Simulation summary

InAl4N5 [I-4, tetragonal] was studied in PET-OMAD-S (machine-learned potential), where its B0 equals 182 GPa.

Within PET-OMat-S (machine-learned potential), AgCuPbSiTe4 [I-4, tetragonal] is found to have a B0 of 37 GPa.